[ωB97M-V/SMD//B3LYP-D4 with 12 explicit outer waters] ionization equilibrium [Sr(OH)(H2O)7]⁺ ⇌ H⁺ + [Sr(OH)2(H2O)6] in aqueous media (remark: this method missed its lab check; the method's mean absolute error on like measurements is 1.6 log units): acid dissociation exponent at 25 °C = 13.1, standard Gibbs free energy change for the reaction at 25 °C = 74.6 kJ mol⁻¹
[PBE0-D3(BJ)/SMD//B3LYP-D4 with 12 explicit outer waters] aqueous acid–base equilibrium [LaF3(H2O)5] ⇌ [LaF3(OH)(H2O)3]⁻ + H⁺ + H2O (remark: the same calculation in ωB97M-V/SMD missed its lab check; the method's mean absolute error on like measurements is 2.2 log units): acid dissociation exponent at 25 °C = 10.6
[r2SCAN-D4/SMD//B3LYP-D4 with no outer waters and a literature proton hydration energy] acid ionization [Cu(OH)3(H2O)](aq) ⇌ H⁺(aq) + [Cu(OH)4]⁻(aq) (remark: the same calculation in ωB97M-V/SMD missed its lab check; the method's mean absolute error on like measurements is 4.0 log units): acid dissociation exponent at 25 °C = 3.1
[LC-ωPBE-D3(BJ)/SMD//B3LYP-D4 with no outer waters and a literature proton hydration energy] ionization equilibrium [FeF(H2O)5]⁺ ⇌ H⁺ + [FeF(OH)(H2O)4] in aqueous media (remark: the same calculation in ωB97M-V/SMD missed its lab check; the method's mean absolute error on like measurements is 4.1 log units): acid dissociation exponent at 25 °C = 12.3